HSE06 on r2SCAN geometries run on low-density non-crystalline InGaZnO4 (mass density 5.53 g/cm³), H atom (neighbours Zn at 1.66 Å (which has 4 O), In at 1.87 Å (4 O); nearest O at 2.50 and 2.51 Å) at interstitial H (charge -1; as H on metal; nearest metals Zn at 1.7 Å, In at 1.9 Å, Zn at 3.0 Å, Ga at 3.3 Å and Ga at 3.5 Å) (remark: such values missed their lab check, which had only other elements; a learned potential made the glass; usually not the lowest form at this charge) finished: quadrupole coupling C_Q of ²H = 0.066 MHz, field-gradient asymmetry η = 0.37
LAK on r2SCAN geometries run on amorphous In-Ga-Zn oxide (In:Ga:Zn = 3:1:2), H atom (of a hydroxyl; nearest O at 0.973 and 2.07 Å; its O has In at 2.13 Å (which has 5 O), In at 2.16 Å (6 O)) at interstitial H (charge +1; as a hydroxyl; nearest metals In at 2.6 Å, In at 2.7 Å, Ga at 2.9 Å, In at 3.0 Å and Ga at 3.1 Å) (remark: such values missed their lab check, which had only other elements; a learned potential made the glass) finished: quadrupole coupling C_Q of ²H = 0.271 MHz, field-gradient asymmetry η = 0.04
HSE06 on r2SCAN geometries run on amorphous InGaZnO_x (In/Ga/Zn molar ratio 10/1/1), H atom (of a hydroxyl; nearest O at 0.972 and 2.59 Å; its O has Zn at 2.06 Å (which has 4 O), In at 2.24 Å (6 O), In at 2.30 Å (6 O)) at interstitial H (charge -1; as a hydroxyl; nearest metals Zn at 2.5 Å, In at 2.6 Å, In at 2.7 Å, In at 3.4 Å and In at 3.6 Å) (remark: such values missed their lab check, which had only other elements; a learned potential made the glass; it may ionize in a larger cell; metals trap two of the electrons, and in HSE06 such forms are almost never as stable as charge +1; includes a lasting rearrangement of the glass) finished: quadrupole coupling C_Q of ²H = 0.287 MHz, field-gradient asymmetry η = 0.03
HSE06 on r2SCAN geometries run on amorphous In-Ga-Zn oxide (In:Ga:Zn = 2:2:1), H atom (of a hydroxyl; nearest O at 0.976 and 2.23 Å; its O has Ga at 1.96 Å (which has 5 O), In at 2.37 Å (5 O), In at 2.40 Å (6 O)) at interstitial H (charge +1; as a hydroxyl; nearest metals Ga at 2.4 Å, In at 2.6 Å, In at 2.7 Å, In at 3.0 Å and Ga at 3.3 Å) (remark: such values missed their lab check, which had only other elements; a learned potential made the glass; includes a lasting rearrangement of the glass) finished: quadrupole coupling C_Q of ²H = 0.268 MHz, field-gradient asymmetry η = 0.05
r2SCAN run on amorphous Ga2O3, H atom (of a hydroxyl; nearest O at 0.972 and 2.12 Å; its O has Ga at 1.92 Å (which has 5 O), Ga at 1.99 Å (6 O)) at interstitial H (charge -1; as a hydroxyl; nearest metals Ga at 2.3 Å, Ga at 2.5 Å, Ga at 2.6 Å, Ga at 2.9 Å and Ga at 3.2 Å) (remark: such values missed their lab check, which had only other elements; a learned potential made the glass; metals trap two of the electrons, and in HSE06 such forms are almost never as stable as charge +1; includes a lasting rearrangement of the glass) finished: quadrupole coupling C_Q of ²H = 0.276 MHz, field-gradient asymmetry η = 0.06
r2SCAN run on amorphous In-Ga-O with In:Ga = 2:1, H atom (of a hydroxyl; nearest O at 0.989 and 1.87 Å; its O has In at 2.11 Å (which has 5 O), In at 2.25 Å (5 O), In at 2.31 Å (6 O)) at interstitial H (charge +1; as a hydroxyl; nearest metals In at 2.5 Å, In at 2.6 Å, Ga at 2.6 Å, In at 2.6 Å and In at 2.7 Å) (remark: such values missed their lab check, which had only other elements; a learned potential made the glass) finished: quadrupole coupling C_Q of ²H = 0.220 MHz, field-gradient asymmetry η = 0.06
r2SCAN run on amorphous InGaZnO_x (In/Ga/Zn molar ratio 4/2/3), H atom (neighbours In at 1.79 Å (which has 5 O), In at 2.13 Å (3 O), In at 2.30 Å (6 O); nearest O at 2.56 and 2.64 Å) at an O vacancy holding one H (charge -1; as H on metal; the missing O was bonded to 3 In; nearest metals In at 1.7 Å, In at 2.1 Å, In at 2.3 Å, Ga at 3.0 Å and Zn at 3.1 Å) (remark: such values missed their lab check, which had only other elements; a learned potential made the glass; it may ionize in a larger cell; metals trap two of the electrons, and in HSE06 such forms are almost never as stable as charge +1) finished: quadrupole coupling C_Q of ²H = 0.056 MHz, field-gradient asymmetry η = 0.35